DFT results

formula & space group & system & theory & valence band maximum below the vacuum level [eV] & experiment \\
\hline
ordered CdS$_{0.5}$Te$_{0.5}$(11-20) & R3m, rhombohedral & 8.9 Å film & rSCAN & 5.88 & - \\
HfSSe & C2/m, monoclinic & freestanding sheet, 2 layers & PBE+D3(BJ) & 5.67 & - \\
AuGaTe2 & R3m & (11-20) surface, 9.1 Å film & GGA-PBE & 5.06 & - \\
ordered Ge$_{0.75}$Si$_{0.25}$(11-20) & R3m, rhombohedral & 9.9 Å film, hydrogen-capped & LDA & 4.52 & - \\
Ga3Al2As5 & Imm2 & (100) surface, 6.1 Å film & LDA & 5.28 & - \\
Sr2GaSbO6 & I4/m & (100) surface, 11.0 Å film & r2SCAN+D3(BJ) & 6.25 & - \\
indium nitride (InN) & - & (110)-oriented film, about 11 Å thick, with Ga for the outermost In & GGA-PBE & 5.50 & - \\
MgO & Fm-3m & (110) surface, 10.5 Å film & revTPSS & 4.62 & MgO (Fm-3m): ionisation energy 9.1 eV (UPS) \\
lithium arsenide (Li$_3$As) & Pm-3m, cubic & (111) slab, 4.5 Å film & r²SCAN & 4.25 & - \\
tetragonal potassium bifluoride(100) & - & 14.0 Å film & PBE0@PBE & 10.45 & - \\
dicesium trisulfide (Cs$_2$S$_3$) & Cmc2$_1$, orthorhombic & (100) slab, 11.4 Å film & GGA-PBEsol & 4.29 & - \\
silicon (Si) & C2/m, monoclinic & (001) slab, 20.4 Å film, hydrogen-capped & HSE06@PBE & 4.93 & - \\